Computed values

Formula	Theory	First reactant's reacting Ge–H bond length [Å]	Mayer bond index for the Ge-H bond that reacts in the first reactant	net charge on the Ge atom in reactant 1 by Hirshfeld partitioning [e]	d(H–P) of the reacting bond in the second reactant [Å]	Mayer bond order of the reacting H-P bond in the second reactant
GeH₄ + PH₃ → GeH₃PH₂ + H₂ (gas-phase protonolysis)	ωB97X-D3(BJ)	1.53	0.96	0.24	1.42	0.98